First-principles data

| Crystal | Space group | Case | Method | Remark | Substitution energy E_sub [eV] |
|---|---|---|---|---|---|
| SnGe13C2 | Cm | As substituting for Ge (site 1 of 13), 1 in 39 | DFT-PBEsol | - | 0.61 |
| Cu2ZnSiO4 | C2/m | S substituting for O (4-fold site), 1 in 16 | SOGGA11 | doubtful: it includes the strain energy of another functional's geometry | 2.89 |
| KCuH2 | I-42d | Mg substituting for Cu, 1 in 8 | DFT (LDA) | doubtful | 1.32 |
| tetragonal SnIn₂MgAs₄ | I4̄2m | gallium substitutional on magnesium, 1/4 substitution | DFT-HSE06 | doubtful: it includes the strain energy of another functional's geometry | 1.29 |